Calculated properties

According to DFT-PBEsol, triclinic Ag₂HgS₂Se₂Sn [P1, No. 1] has a calculated band-gap energy of 0.00 eV.

According to DFT-r2SCAN, orthorhombic TeV [Cmcm, No. 63] (+2.4% [100] uniaxial strain, lateral dimensions fixed) has a calculated band-gap energy of 0.00 eV.

At the PBEsol+DMFT level, LiMoPO [Pmma] (+1.2% biaxial strain in the (100) plane) shows a calculated band-gap energy of 0.00 eV.

At the DFT-HSE06 level, monoclinic S₂SeTe₂Zn₅ [Cm, No. 8] shows a calculated band-gap energy of 1.93 eV.

According to HISS, rhombohedral Al₃Ta₂Ti₂ [R-3m, No. 166] has a calculated band-gap energy of 0.00 eV.

At the r2SCAN+SOC level, orthorhombic BaCa₂Zn₁₁ [Immm, No. 71] shows a calculated band-gap energy of 0.00 eV.

According to r2SCAN+SOC, orthorhombic GaNNb₃ [Cmcm, No. 63] ((001) biaxial strain, ε = -1.6%) has a calculated band-gap energy of 0.00 eV.

According to GW (G0W0 from HSE06), trigonal SiSn [P3m1, No. 156] has a calculated band-gap energy of 0.95 eV.

At the HSEsol level, double perovskite CoFeLa₂O₆ [R-3, No. 148] shows a calculated band-gap energy of 2.87 eV.

At the r2SCANh level, orthorhombic Ga₂InO₆Sc [Imm2, No. 44] shows a calculated band-gap energy of 3.93 eV.

At the PBEsol+DMFT level, tetragonal BaCoSn₃ [I4mm, No. 107] shows a calculated band-gap energy of 0.00 eV.

According to sX-LDA, monoclinic C₂H₆Cd [P2₁/c, No. 14] (sheared by +2.25% between the [010] and [100] axes) has a calculated band-gap energy of 4.04 eV.

At the QSGW level, rock salt BaS [Fm-3m, No. 225] ((111) biaxial strain, ε = +1.6%) shows a calculated band-gap energy of 4.12 eV. Measurements on unstrained BaS (rock salt, Fm-3m) find a band gap of 3.78 eV (indirect).

According to DFT-r2SCAN, Ti3V3CN5 [P3m1] has a calculated band-gap energy of 0.00 eV.

At the DFT-HSE06 level, hexagonal Al₃NiY₃Zn₂ [P-62m, No. 189] (+1% [0001] uniaxial strain) shows a calculated band-gap energy of 0.00 eV.

At the HSE06@PBE level, Lu2AlNbO7 [Cm] (+0.8% biaxial strain in the (001) plane) shows a calculated band-gap energy of 6.13 eV.